Computed values

Al5Mn (space group P-62m, no. 189), neutral V_Mn, supercell of 36 atoms by DFT (r2SCAN) (remark: doubtful) → average outward displacement of the defect's nearest neighbors 0.035 angstrom, greatest distance moved by any host atom 0.042 angstrom
TaBa2As3 (space group Cmcm, no. 63), (100) face, 12.8 Å thick film by SG4 → WF 2.05 eV